Relaxed structures from a DFT study of interstitial H at the threading edge (a-type) dislocation in AlN (P63mc)

They can include metastable forms and reference structures, such as a clean host or a free molecule. Learned potentials proposed many of the starting structures, and made any amorphous part.

The defect in the dipole's cell (Al340HN340, charge +3), relaxed in r2SCAN:
681
Lattice="26.4386 0 -0.0002 1.6211 26.9622 -0.0001 0 0 9.9566" pbc="T T T"
Al 6.247 8.739 0
Al 8.997 9.069 0.028
Al 7.507 11.617 0
Al 10.483 11.627 0
Al 19.905 22.065 0.085
N 23.575 18.981 1.842
N 20.889 19.083 1.786
N 22.169 0.136 1.905
N 18.902 0.182 1.905
N 25.477 0.246 1.902
N 2.365 0.416 1.9
N 15.578 0.37 1.903
N 5.684 0.585 1.902
N 12.26 0.566 1.903
N 8.973 0.66 1.905
N 20.557 2.812 1.898
N 23.792 2.817 1.899
N 0.63 2.922 1.9
N 17.31 2.898 1.901
N 3.948 3.091 1.905
N 14.005 3.079 1.905
N 7.307 3.293 1.91
N 10.654 3.293 1.909
N 18.998 5.512 1.895
N 22.181 5.468 1.892
N 25.373 5.505 1.895
N 2.166 5.628 1.903
N 15.787 5.636 1.903
N 5.466 5.843 1.917
N 12.498 5.856 1.916
N 9.001 6.268 1.931
N 20.656 8.176 1.882
N 23.731 8.165 1.882
N 17.603 8.28 1.884
N 26.798 8.252 1.884
N 3.373 8.436 1.885
N 14.608 8.465 1.884
N 6.252 8.727 1.866
N 11.741 8.749 1.863
N 8.995 9.067 1.854
N 19.217 10.949 1.874
N 22.202 10.865 1.872
N 25.195 10.913 1.874
N 1.71 11.092 1.878
N 16.276 11.143 1.879
N 4.615 11.348 1.878
N 13.375 11.379 1.877
N 7.501 11.617 1.871
N 10.487 11.627 1.87
N 20.734 13.601 1.864
N 23.685 13.571 1.864
N 26.61 13.748 1.871
N 17.825 13.825 1.874
N 3.076 14.001 1.877
N 14.914 14.045 1.877
N 5.999 14.227 1.874
N 11.989 14.245 1.874
N 8.993 14.311 1.874
N 22.21 16.225 1.851
N 25.098 16.38 1.862
N 19.353 16.485 1.867
N 1.544 16.66 1.877
N 16.445 16.721 1.879
N 4.484 16.866 1.877
N 13.5 16.896 1.877
N 7.481 16.977 1.876
N 10.502 16.986 1.877
N 26.375 19.308 1.878
N 18.05 19.377 1.883
N 2.889 19.5 1.879
N 15.077 19.545 1.88
N 5.917 19.623 1.88
N 12.047 19.646 1.881
N 8.983 19.674 1.881
N 24.21 21.83 1.881
N 20.037 21.895 1.881
N 16.871 22.127 1.892
N 27.442 22.051 1.888
N 4.198 22.207 1.89
N 7.381 22.306 1.889
N 10.549 22.327 1.889
N 13.71 22.267 1.891
N 22.147 24.384 1.921
N 25.523 24.526 1.908
N 18.757 24.628 1.905
N 2.421 24.717 1.898
N 15.448 24.828 1.899
N 5.709 24.875 1.896
N 12.195 24.949 1.897
N 8.961 24.964 1.896
H 20.742 20.073 2.056
Al 18.925 1.997 2.478
Al 22.172 1.952 2.478
Al 25.446 2.043 2.479
Al 2.314 2.201 2.482
Al 15.631 2.166 2.48
Al 5.646 2.373 2.484
Al 12.305 2.36 2.483
Al 8.979 2.46 2.486
Al 20.582 4.612 2.478
Al 23.78 4.616 2.479
Al 0.565 4.71 2.483
Al 17.377 4.696 2.481
Al 3.833 4.866 2.491
Al 14.122 4.861 2.489
Al 7.171 5.055 2.519
Al 10.78 5.063 2.512
Al 19.102 7.308 2.479
Al 22.19 7.263 2.478
Al 25.287 7.299 2.48
Al 1.924 7.416 2.484
Al 16.046 7.428 2.482
Al 4.93 7.602 2.483
Al 13.055 7.616 2.48
Al 7.76 7.88 2.462
Al 10.24 7.889 2.46
Al 20.688 9.966 2.477
Al 23.711 9.954 2.477
Al 26.72 10.046 2.479
Al 17.693 10.078 2.479
Al 3.24 10.24 2.482
Al 14.75 10.274 2.48
Al 6.143 10.52 2.484
Al 11.851 10.54 2.483
Al 8.996 10.778 2.496
Al 22.203 12.64 2.474
Al 19.223 12.733 2.475
Al 25.193 12.694 2.475
Al 1.694 12.89 2.477
Al 16.303 12.947 2.476
Al 4.602 13.147 2.479
Al 13.393 13.178 2.479
Al 7.514 13.38 2.485
Al 10.477 13.389 2.485
Al 23.699 15.328 2.472
Al 20.716 15.36 2.474
Al 26.62 15.531 2.474
Al 17.825 15.615 2.472
Al 3.077 15.798 2.477
Al 14.918 15.843 2.477
Al 6.01 16.007 2.48
Al 11.978 16.025 2.479
Al 8.993 16.087 2.481
Al 22.212 17.939 2.476
Al 25.078 18.139 2.473
Al 19.371 18.246 2.477
Al 1.481 18.454 2.478
Al 16.503 18.517 2.477
Al 4.439 18.652 2.477
Al 13.532 18.682 2.477
Al 7.462 18.76 2.477
Al 10.507 18.77 2.477
Al 25.961 21.064 2.47
Al 18.396 21.154 2.462
Al 2.659 21.274 2.472
Al 15.243 21.327 2.472
Al 5.818 21.405 2.473
Al 12.109 21.431 2.474
Al 8.969 21.458 2.474
Al 20.385 23.643 2.467
Al 23.9 23.622 2.479
Al 27.254 23.829 2.475
Al 17.045 23.914 2.471
Al 4.104 23.989 2.474
Al 7.352 24.091 2.475
Al 10.571 24.114 2.476
Al 13.789 24.054 2.475
Al 22.149 26.24 2.477
Al 25.47 26.331 2.478
Al 18.824 26.427 2.474
Al 2.359 26.503 2.478
Al 15.503 26.621 2.477
Al 5.674 26.661 2.478
Al 12.219 26.742 2.478
Al 8.959 26.755 2.478
Al 23.085 20.58 2.578
N 7.787 7.814 4.343
N 10.215 7.823 4.34
N 8.998 10.746 4.349
N 20.701 15.339 4.349
N 23.715 15.299 4.345
N 22.215 17.875 4.324
N 25.066 18.12 4.341
N 18.919 2.021 4.39
N 22.173 1.972 4.39
N 25.451 2.07 4.389
N 2.324 2.238 4.391
N 15.619 2.202 4.391
N 5.664 2.421 4.398
N 12.29 2.403 4.398
N 8.979 2.497 4.4
N 20.581 4.626 4.383
N 23.782 4.632 4.383
N 0.572 4.734 4.386
N 17.371 4.715 4.386
N 3.851 4.903 4.396
N 14.106 4.895 4.395
N 7.24 5.125 4.411
N 10.726 5.124 4.409
N 19.098 7.308 4.373
N 22.19 7.266 4.372
N 25.291 7.302 4.373
N 1.935 7.413 4.373
N 16.035 7.422 4.373
N 4.96 7.585 4.368
N 13.027 7.597 4.367
N 23.715 9.946 4.364
N 20.682 9.957 4.365
N 26.734 10.03 4.366
N 17.679 10.06 4.367
N 3.262 10.213 4.37
N 14.733 10.246 4.371
N 6.161 10.486 4.366
N 11.837 10.507 4.364
N 22.201 12.628 4.358
N 19.206 12.714 4.36
N 25.21 12.673 4.358
N 1.717 12.863 4.365
N 16.287 12.925 4.367
N 4.625 13.117 4.367
N 13.375 13.149 4.367
N 7.526 13.354 4.359
N 10.469 13.364 4.359
N 26.637 15.51 4.359
N 17.827 15.611 4.363
N 3.093 15.774 4.366
N 14.911 15.821 4.367
N 6.021 15.987 4.364
N 11.971 16.006 4.364
N 8.995 16.071 4.363
N 19.457 18.296 4.361
N 1.471 18.435 4.367
N 16.531 18.502 4.371
N 4.436 18.642 4.37
N 13.54 18.671 4.371
N 7.463 18.754 4.37
N 10.509 18.763 4.37
N 22.756 20.572 4.392
N 25.863 21.057 4.398
N 18.414 21.151 4.379
N 2.629 21.279 4.386
N 15.259 21.327 4.382
N 5.81 21.413 4.38
N 12.116 21.436 4.379
N 8.97 21.466 4.378
N 23.871 23.61 4.407
N 20.379 23.718 4.384
N 27.239 23.842 4.392
N 17.05 23.933 4.392
N 4.1 24.012 4.387
N 7.354 24.113 4.384
N 10.574 24.133 4.384
N 13.793 24.072 4.387
N 22.147 26.261 4.398
N 25.467 26.35 4.395
N 2.361 26.533 4.39
N 18.816 26.471 4.388
N 5.681 26.697 4.39
N 15.497 26.653 4.392
N 8.963 26.786 4.391
N 12.218 26.771 4.391
Al 8.992 6.214 4.886
Al 18.901 0.216 4.967
Al 22.174 0.166 4.967
Al 25.479 0.274 4.968
Al 2.364 0.442 4.968
Al 15.571 0.405 4.968
Al 5.684 0.603 4.967
Al 12.257 0.584 4.967
Al 8.972 0.668 4.967
Al 20.56 2.833 4.966
Al 23.794 2.839 4.965
Al 0.627 2.945 4.967
Al 17.313 2.921 4.966
Al 3.942 3.109 4.968
Al 14.009 3.098 4.967
Al 7.307 3.303 4.965
Al 10.653 3.301 4.964
Al 19.007 5.522 4.963
Al 22.182 5.479 4.964
Al 25.366 5.517 4.964
Al 2.147 5.637 4.965
Al 15.807 5.641 4.963
Al 5.44 5.832 4.958
Al 12.525 5.841 4.955
Al 20.659 8.174 4.964
Al 23.73 8.164 4.964
Al 26.792 8.249 4.966
Al 17.61 8.274 4.965
Al 3.364 8.431 4.971
Al 14.619 8.459 4.97
Al 6.247 8.739 4.979
Al 11.746 8.761 4.977
Al 8.997 9.069 5.006
Al 19.211 10.934 4.965
Al 22.202 10.853 4.965
Al 25.201 10.899 4.965
Al 1.716 11.077 4.967
Al 16.274 11.128 4.966
Al 4.618 11.339 4.97
Al 13.373 11.37 4.97
Al 7.507 11.617 4.978
Al 10.483 11.627 4.978
Al 23.697 13.544 4.965
Al 20.724 13.576 4.966
Al 26.626 13.727 4.964
Al 17.815 13.807 4.964
Al 3.092 13.983 4.966
Al 14.901 14.028 4.967
Al 6.011 14.218 4.969
Al 11.978 14.236 4.97
Al 8.994 14.31 4.97
Al 22.221 16.161 4.959
Al 25.112 16.351 4.967
Al 19.358 16.467 4.969
Al 1.559 16.637 4.966
Al 16.436 16.701 4.968
Al 4.494 16.854 4.968
Al 13.492 16.882 4.969
Al 7.484 16.974 4.968
Al 10.499 16.982 4.968
Al 23.565 18.929 4.98
Al 21.013 19.028 5.047
Al 26.357 19.279 4.975
Al 18.074 19.364 4.98
Al 2.879 19.488 4.972
Al 15.088 19.531 4.974
Al 5.914 19.621 4.97
Al 12.05 19.643 4.969
Al 8.982 19.674 4.968
Al 24.113 21.809 5.011
Al 16.862 22.144 4.981
Al 27.409 22.054 4.978
Al 4.189 22.219 4.97
Al 7.378 22.316 4.968
Al 10.549 22.334 4.967
Al 13.711 22.273 4.97
Al 22.147 24.434 4.973
Al 25.521 24.548 4.973
Al 2.418 24.74 4.97
Al 18.733 24.694 4.975
Al 5.708 24.894 4.968
Al 15.442 24.851 4.97
Al 8.96 24.977 4.967
Al 12.193 24.961 4.967
Al 19.881 22.083 5.081
N 6.252 8.727 6.844
N 11.741 8.75 6.841
N 8.996 9.067 6.832
N 7.501 11.617 6.849
N 10.487 11.627 6.848
N 20.733 13.598 6.843
N 23.691 13.558 6.84
N 22.226 16.18 6.814
N 25.105 16.37 6.844
N 23.6 18.954 6.83
N 22.168 0.138 6.883
N 18.9 0.188 6.884
N 25.472 0.239 6.881
N 2.362 0.412 6.879
N 15.575 0.377 6.88
N 5.683 0.584 6.881
N 12.26 0.566 6.882
N 8.973 0.66 6.883
N 20.558 2.813 6.876
N 23.792 2.817 6.877
N 0.629 2.92 6.879
N 17.309 2.9 6.88
N 3.948 3.089 6.883
N 14.004 3.081 6.883
N 7.306 3.293 6.888
N 10.653 3.293 6.888
N 18.998 5.513 6.873
N 22.181 5.468 6.87
N 25.373 5.505 6.873
N 2.165 5.627 6.881
N 15.787 5.636 6.881
N 5.466 5.842 6.895
N 12.497 5.857 6.894
N 9.002 6.268 6.909
N 20.656 8.176 6.86
N 23.731 8.164 6.86
N 17.603 8.28 6.863
N 26.799 8.25 6.862
N 3.374 8.435 6.863
N 14.609 8.466 6.863
N 19.216 10.95 6.853
N 22.202 10.862 6.85
N 25.197 10.909 6.851
N 1.711 11.09 6.856
N 16.278 11.147 6.858
N 4.615 11.347 6.856
N 13.375 11.38 6.855
N 26.613 13.744 6.85
N 17.831 13.836 6.855
N 3.077 14 6.855
N 14.915 14.047 6.855
N 6 14.227 6.852
N 11.989 14.246 6.852
N 8.994 14.311 6.852
N 19.374 16.517 6.853
N 1.548 16.658 6.856
N 16.45 16.724 6.856
N 4.486 16.866 6.855
N 13.503 16.896 6.855
N 7.482 16.977 6.855
N 10.503 16.986 6.855
N 21.025 19.177 6.885
N 26.377 19.3 6.855
N 18.074 19.384 6.854
N 2.888 19.498 6.857
N 15.091 19.542 6.861
N 5.917 19.623 6.859
N 12.052 19.645 6.86
N 8.984 19.673 6.859
N 24.066 21.77 6.914
N 20.033 21.957 6.861
N 27.398 22.033 6.88
N 16.882 22.125 6.877
N 4.188 22.204 6.87
N 7.379 22.305 6.868
N 10.55 22.326 6.868
N 13.714 22.265 6.87
N 22.134 24.399 6.895
N 25.503 24.505 6.889
N 18.749 24.649 6.883
N 2.412 24.708 6.878
N 15.449 24.828 6.878
N 5.706 24.872 6.875
N 12.195 24.948 6.876
N 8.96 24.963 6.875
Al 7.761 7.88 7.441
Al 10.241 7.889 7.438
Al 22.246 17.885 7.441
Al 19.465 18.326 7.443
Al 22.672 20.482 7.429
Al 25.87 21.036 7.447
Al 18.436 21.154 7.437
Al 2.637 21.27 7.449
Al 20.377 23.675 7.449
Al 17.048 23.915 7.449
Al 18.925 2 7.457
Al 22.173 1.952 7.456
Al 25.444 2.039 7.457
Al 2.312 2.198 7.46
Al 15.629 2.17 7.459
Al 5.646 2.372 7.462
Al 12.305 2.36 7.461
Al 8.979 2.46 7.464
Al 20.583 4.612 7.457
Al 23.78 4.615 7.457
Al 0.565 4.709 7.461
Al 17.377 4.697 7.459
Al 3.832 4.865 7.469
Al 14.121 4.863 7.467
Al 7.17 5.054 7.498
Al 10.78 5.063 7.491
Al 19.102 7.309 7.458
Al 22.19 7.263 7.456
Al 25.287 7.299 7.458
Al 1.924 7.415 7.462
Al 16.045 7.429 7.461
Al 4.931 7.602 7.462
Al 13.056 7.617 7.458
Al 20.688 9.966 7.455
Al 23.711 9.953 7.454
Al 26.722 10.044 7.458
Al 17.693 10.078 7.457
Al 3.242 10.239 7.46
Al 14.751 10.276 7.459
Al 6.144 10.52 7.463
Al 11.852 10.541 7.462
Al 8.997 10.778 7.474
Al 22.204 12.637 7.451
Al 19.223 12.734 7.453
Al 25.198 12.687 7.453
Al 1.697 12.888 7.455
Al 16.307 12.953 7.454
Al 4.604 13.147 7.457
Al 13.394 13.179 7.457
Al 7.515 13.38 7.463
Al 10.478 13.39 7.463
Al 23.711 15.31 7.452
Al 20.721 15.359 7.452
Al 26.626 15.527 7.453
Al 17.842 15.637 7.451
Al 3.079 15.798 7.455
Al 14.924 15.845 7.455
Al 6.011 16.007 7.458
Al 11.98 16.026 7.458
Al 8.994 16.087 7.459
Al 25.083 18.134 7.457
Al 1.48 18.453 7.456
Al 16.531 18.518 7.455
Al 4.438 18.653 7.455
Al 13.541 18.682 7.455
Al 7.463 18.761 7.455
Al 10.51 18.77 7.455
Al 15.253 21.326 7.451
Al 5.813 21.404 7.451
Al 12.112 21.43 7.452
Al 8.969 21.458 7.452
Al 23.859 23.592 7.458
Al 27.238 23.816 7.454
Al 4.099 23.986 7.453
Al 7.351 24.09 7.453
Al 10.571 24.113 7.454
Al 13.79 24.053 7.453
Al 22.148 26.246 7.455
Al 25.462 26.319 7.455
Al 18.82 26.439 7.455
Al 2.355 26.497 7.456
Al 15.502 26.621 7.455
Al 5.672 26.66 7.456
Al 12.219 26.742 7.457
Al 8.959 26.754 7.457
N 4.96 7.585 9.346
N 13.027 7.597 9.345
N 7.787 7.814 9.321
N 10.215 7.823 9.318
N 23.715 9.945 9.343
N 20.682 9.956 9.343
N 26.735 10.03 9.345
N 17.679 10.059 9.345
N 3.262 10.213 9.349
N 14.733 10.246 9.349
N 6.161 10.486 9.344
N 11.837 10.507 9.343
N 8.998 10.746 9.328
N 22.201 12.625 9.336
N 19.205 12.712 9.338
N 25.211 12.671 9.338
N 1.718 12.863 9.344
N 16.287 12.925 9.345
N 4.625 13.117 9.345
N 13.375 13.149 9.345
N 7.526 13.355 9.337
N 10.469 13.364 9.337
N 20.703 15.334 9.329
N 23.715 15.291 9.329
N 26.636 15.51 9.338
N 17.828 15.612 9.341
N 3.092 15.774 9.345
N 14.911 15.821 9.346
N 6.021 15.988 9.342
N 11.971 16.006 9.343
N 8.995 16.071 9.342
N 22.232 17.842 9.299
N 25.064 18.122 9.331
N 19.455 18.293 9.321
N 1.469 18.436 9.347
N 4.435 18.642 9.348
N 13.541 18.671 9.349
N 7.462 18.754 9.348
N 10.509 18.763 9.348
N 18.918 2.021 9.369
N 22.173 1.971 9.368
N 25.45 2.068 9.367
N 2.323 2.237 9.369
N 15.619 2.202 9.37
N 5.663 2.42 9.376
N 12.29 2.402 9.376
N 8.979 2.497 9.378
N 20.581 4.626 9.361
N 23.782 4.632 9.361
N 0.572 4.733 9.364
N 17.37 4.715 9.365
N 3.851 4.903 9.374
N 14.106 4.895 9.374
N 7.24 5.125 9.389
N 10.726 5.124 9.387
N 19.098 7.307 9.351
N 22.19 7.265 9.35
N 25.291 7.301 9.351
N 1.935 7.412 9.351
N 16.035 7.421 9.351
N 16.533 18.503 9.351
N 22.614 20.546 9.364
N 25.837 21.047 9.37
N 18.424 21.145 9.36
N 2.623 21.277 9.361
N 15.261 21.327 9.36
N 5.808 21.413 9.358
N 12.117 21.436 9.357
N 8.969 21.466 9.356
N 23.855 23.608 9.384
N 20.378 23.721 9.376
N 27.233 23.841 9.37
N 17.051 23.933 9.37
N 4.099 24.012 9.365
N 7.353 24.113 9.363
N 10.574 24.133 9.362
N 13.793 24.072 9.365
N 22.146 26.262 9.379
N 25.464 26.347 9.371
N 2.36 26.532 9.368
N 18.815 26.47 9.37
N 5.68 26.697 9.368
N 15.497 26.652 9.37
N 8.963 26.786 9.369
N 12.218 26.771 9.369
Al 21.04 19.087 9.849
Al 18.9 0.216 9.945
Al 22.174 0.166 9.945
Al 25.478 0.272 9.944
Al 2.364 0.442 9.946
Al 15.571 0.404 9.947
Al 5.684 0.603 9.945
Al 12.257 0.584 9.945
Al 8.972 0.668 9.945
Al 20.56 2.832 9.944
Al 23.794 2.839 9.944
Al 0.626 2.944 9.945
Al 17.313 2.92 9.944
Al 3.942 3.109 9.946
Al 14.009 3.097 9.945
Al 7.307 3.303 9.943
Al 10.653 3.301 9.942
Al 19.007 5.521 9.942
Al 22.182 5.479 9.942
Al 25.366 5.517 9.942
Al 2.146 5.636 9.943
Al 15.807 5.641 9.941
Al 5.44 5.831 9.936
Al 12.524 5.841 9.933
Al 8.992 6.214 9.864
Al 20.658 8.174 9.942
Al 23.73 8.164 9.942
Al 26.792 8.248 9.944
Al 17.61 8.274 9.943
Al 3.364 8.431 9.949
Al 14.619 8.459 9.948
Al 19.211 10.933 9.943
Al 22.202 10.852 9.942
Al 25.201 10.898 9.944
Al 1.716 11.077 9.945
Al 16.274 11.128 9.943
Al 4.618 11.34 9.949
Al 13.373 11.37 9.948
Al 23.697 13.539 9.944
Al 20.723 13.574 9.942
Al 26.626 13.727 9.943
Al 17.816 13.808 9.939
Al 3.092 13.983 9.944
Al 14.901 14.028 9.944
Al 6.011 14.218 9.948
Al 11.978 14.236 9.948
Al 8.994 14.31 9.948
Al 22.221 16.153 9.948
Al 25.109 16.351 9.942
Al 19.361 16.476 9.928
Al 1.558 16.638 9.944
Al 16.438 16.701 9.945
Al 4.494 16.854 9.947
Al 13.492 16.883 9.947
Al 7.484 16.974 9.947
Al 10.499 16.982 9.946
Al 23.55 18.94 9.924
Al 26.354 19.28 9.95
Al 2.878 19.488 9.95
Al 15.089 19.531 9.948
Al 5.913 19.621 9.948
Al 12.05 19.643 9.947
Al 8.982 19.674 9.946
Al 24.076 21.789 9.912
Al 27.399 22.051 9.939
Al 4.186 22.218 9.945
Al 7.378 22.315 9.945
Al 10.549 22.334 9.945
Al 13.711 22.273 9.947
Al 25.516 24.543 9.947
Al 2.416 24.739 9.947
Al 15.443 24.85 9.947
Al 5.708 24.894 9.946
Al 8.96 24.976 9.945
Al 12.193 24.961 9.945
Al 11.746 8.761 9.955
Al 18.082 19.355 9.954
Al 16.867 22.141 9.95
Al 22.147 24.435 9.954
Al 18.734 24.69 9.954
